DFT results

| Crystal | Space group | System | Theory | Result |
|---|---|---|---|---|
| IrF3 | R-3c | (11-20) surface, 4.9 Å film | PET-MAD-S 1.6 (machine-learned potential) | surface energy 1.5 J/m² |
| Pb3Cd2S5 | C2/m, No. 12 | neutral Cd-on-Pb antisite (site 2 of 2), 30-atom cell | r²SCAN | computed widest gap near the Fermi level 1.615 eV; computed gap between filled and empty levels 1.615 eV |